First-principles data

Compound & Space group & System & Functional & Remark & Result \\
\hline
sapphire (Al2O3) & - & complex of an yttrium dopant on an aluminum site and a lanthanum dopant on an aluminum site (Y_Al–La_Al), charge +1, spin 1/2, about C1 symmetry, nucleus: O with 3 Al at 1.87 to 1.97 Å, 1 O at 2.12 Å and 1 Y at 2.51 Å, with the most spin & PBEsol on HSE06 geometries & - & isotropic ¹⁷O hyperfine constant A_iso -37.1 MHz; uniaxial hyperfine constant b of the oxygen-17 nucleus (A∥ = a + 2b) -59.3 MHz; oxygen-17 quadrupole coupling constant (QCC) -4.83 MHz; Voronoi spin population of the atom 0.373 electrons \\
monoclinic HfO2 & P21/c & N on O's site next to Y on Hf's site, charge -1, spin 1/2, on the O site with 4 Hf at a mean 2.20 Å, about C1 symmetry, nucleus: O with 4 Hf at 2.12 to 2.30 Å, 2.6 Å from the atom with the most spin & HSE06 hybrid DFT & this charge is never the stable one & isotropic ¹⁷O hyperfine constant A_iso -13.0 MHz; uniaxial hyperfine constant b of the oxygen-17 nucleus (A∥ = a + 2b) -5.24 MHz; oxygen-17 quadrupole coupling constant (QCC) -0.76 MHz; EFG asymmetry parameter η 0.83; Voronoi spin population of the atom 0.029 electrons; Ns↑ − Ns↓ in the atom's PAW sphere 0.002 electrons \\
monoclinic ZrO2 & - & complex of a lanthanum dopant on a zirconium site and a chlorine dopant on an oxygen site (La_Zr–Cl_O), charge -1, spin 1/2, on the O site with 3 Zr at a mean 2.09 Å, about C1 symmetry, nucleus: O with 4 Zr at 2.13 to 2.23 Å, 2.13 Å from the atom with the most spin & r2SCAN on HSE06 geometries & in a test radical the isotropic part was over 25% off the all-electron value & isotropic ¹⁷O hyperfine constant A_iso -2.52 MHz; uniaxial hyperfine constant b of the oxygen-17 nucleus (A∥ = a + 2b) -3.01 MHz \\